| crystal | case | functional | remark | E_th (thermochemical, 0 K) [eV] |
|---|---|---|---|---|
| the gas-phase dissociative electron attachment e⁻ + NMe2 → NMe + CH3⁻ | parent molecule: dimethylaminyl radical | B2GP-PLYP-D3(BJ)//ωB97X-D3(BJ) | not checked against measurements | 3.03 |
| gas-phase negative ion formation via e⁻ + RhF4 → RhF3 + F⁻ | - | r2SCAN-D4//ωB97X-D3(BJ) | not checked against measurements | 0.05 |
| reaction MoCl3Br(g) + e⁻ → MoCl3⁺(g) + Br⁻(g) + e⁻ | - | B2GP-PLYP-D3(BJ)//ωB97X-D3(BJ) | not checked against measurements | 8.58 |
| gas-phase electron-impact dissociative ionization OsOCl4 + e⁻ → Cl⁺ + OsOCl3 + 2e⁻ | - | ωB97M-V//ωB97X-D3(BJ) | not checked against measurements | 15.22 |
| the gas-phase dissociative electron attachment e⁻ + Si(CH2Ph)F3 → SiF3 + CH2Ph⁻ | - | B2GP-PLYP-D3(BJ)//ωB97X-D3(BJ) | not checked against measurements | 2.86 |
| the gas-phase ion-pair formation e⁻ + InHBr2 → InHBr⁺ + Br⁻ + e⁻ | - | B2GP-PLYP-D3(BJ)//ωB97X-D3(BJ) | not checked against measurements | 7.39 |
| the gas-phase dissociative ionization e⁻ + AsI3 → AsI2 + I⁺ + 2 e⁻ | - | B2GP-PLYP-D3(BJ)//ωB97X-D3(BJ) | not checked against measurements | 12.16 |
| gas-phase electron-impact dissociative ionization SiCl2(NiPr2) + e⁻ → Cl⁺ + SiCl(NiPr2) + 2e⁻ | - | B2GP-PLYP-D3(BJ)//ωB97X-D3(BJ) | not checked against measurements | 15.59 |
| reaction Mo(C2H4)(CO)(g) + e⁻ → Mo(CO)⁻(g) + C2H4(g) | - | r2SCAN-D4//ωB97X-D3(BJ) | not checked against measurements; a ground state's spin is unsure | 0.95 |
| gas-phase dissociative electron attachment e⁻ + B(iPr)Cl2 → B(iPr)Cl⁻ + Cl | - | r2SCAN-D4//ωB97X-D3(BJ) | not checked against measurements | 4.62 |
| gas-phase ion-pair formation e⁻ + Mo(NtBu)Br → Mo(NtBu)⁺ + Br⁻ + e⁻ | - | PBE0-D3(BJ)//ωB97X-D3(BJ) | not checked against measurements | 7.07 |
| the gas-phase dissociative ionization e⁻ + MoCl5(NH2) → MoCl5 + NH2⁺ + 2 e⁻ | - | B2GP-PLYP-D3(BJ)//ωB97X-D3(BJ) | not checked against measurements | 12.82 |
| gas-phase dissociative electron attachment e⁻ + Mo(NtBu)2Me2 → Mo(NtBu)Me2 + NtBu⁻ | - | PBE0-D3(BJ)//ωB97X-D3(BJ) | not checked against measurements; the double hybrid and the other functionals disagree | 4.74 |
| dissociative electron capture by gaseous IrF2Cl to give IrF2⁻ and atomic chlorine | - | CCSD(T)//ωB97X-D3(BJ) | not checked against measurements | -0.29 |
| gas-phase dissociative electron attachment e⁻ + phenol → Ph⁻ + OH | - | ωB97M-V//ωB97X-D3(BJ) | not checked against measurements | 3.66 |
| the gas-phase dissociative electron attachment e⁻ + GeCl3(OPh) → GeCl3⁻ + OPh | - | ωB97M-V//ωB97X-D3(BJ) | not checked against measurements | -1.06 |
| reaction TiO(OH)2(g) + e⁻ → TiO(OH)⁻(g) + OH(g) | - | r2SCAN-D4//ωB97X-D3(BJ) | not checked against measurements; a ground state's spin is unsure | 4.10 |
| gas-phase electron-impact dissociative ionization C2F4 + e⁻ → F⁺ + C2F3 + 2e⁻ | parent molecule: tetrafluoroethylene | PBE0-D3(BJ)//ωB97X-D3(BJ) | - | 22.78 |
| gas-phase negative ion formation via e⁻ + IrOF → IrO + F⁻ | - | PBE0-D3(BJ)//ωB97X-D3(BJ) | not checked against measurements; a ground state's spin is unsure | 1.78 |
| gas-phase dissociative electron attachment e⁻ + As(SiMe3)Cl2 → AsCl2⁻ + SiMe3 | - | r2SCAN-D4//ωB97X-D3(BJ) | not checked against measurements; a ground state's spin is unsure | 0.95 |
| gas-phase dissociative electron attachment e⁻ + Si(vinyl)Cl2 → SiCl2 + C2H3⁻ | - | CCSD(T)//ωB97X-D3(BJ) | not checked against measurements | 1.68 |
| the gas-phase ion-pair formation e⁻ + Zr(NMe2)2(OH)2 → Zr(NMe2)2(OH)⁺ + OH⁻ + e⁻ | - | B2GP-PLYP-D3(BJ)//ωB97X-D3(BJ) | not checked against measurements | 9.14 |
| the gas-phase dissociative electron attachment e⁻ + Mo(iPr)F5 → Mo(iPr)F4⁻ + F | - | ωB97M-V//ωB97X-D3(BJ) | not checked against measurements | 0.50 |
| the gas-phase ion-pair formation e⁻ + SnH3(SiH3) → SnH2(SiH3)⁺ + H⁻ + e⁻ | - | r2SCAN-D4//ωB97X-D3(BJ) | not checked against measurements | 9.66 |
| gas-phase dissociative electron attachment e⁻ + HMe-amd → CH3NHCNCH3 + CH3⁻ | parent molecule: N,N'-dimethylacetamidine | CCSD(T)//ωB97X-D3(BJ) | not checked against measurements | 3.75 |
| gas-phase ion-pair formation e⁻ + dmap → (CH3)2NCH2CHO⁺ + CH3⁻ + e⁻ | parent molecule: 1-dimethylamino-2-propoxyl radical | CCSD(T)//ωB97X-D3(BJ) | not checked against measurements | 8.24 |
| the gas-phase dissociative electron attachment e⁻ + NbMe2 → NbMe + CH3⁻ | - | ωB97M-V//ωB97X-D3(BJ) | not checked against measurements | 2.77 |
| gas-phase ion-pair formation e⁻ + ZnEt(OH) → Zn(OH)⁻ + C2H5⁺ + e⁻ | - | B2GP-PLYP-D3(BJ)//ωB97X-D3(BJ) | not checked against measurements | 9.50 |
| gas-phase dissociative ionization e⁻ + BuPO3H2 → CH3CH2CH2CH2PO2OH⁺ (rearranged) + H + 2 e⁻ | parent molecule: butylphosphonic acid | B2GP-PLYP-D3(BJ)//ωB97X-D3(BJ) | not checked against measurements | 12.11 |
| reaction ClF3(g) + e⁻ → ClF2⁺(g) + F(g) + 2e⁻ | - | PBE0-D3(BJ)//ωB97X-D3(BJ) | not checked against measurements | 12.79 |
| the gas-phase dissociative ionization e⁻ + SnH(NMe2) → Sn(NMe2) + H⁺ + 2 e⁻ | - | B2GP-PLYP-D3(BJ)//ωB97X-D3(BJ) | not checked against measurements | 16.20 |
| gas-phase electron-impact dissociative ionization WOBr2 + e⁻ → Br⁺ + WOBr + 2e⁻ | - | B2GP-PLYP-D3(BJ)//ωB97X-D3(BJ) | not checked against measurements; a ground state's spin is unsure | 15.83 |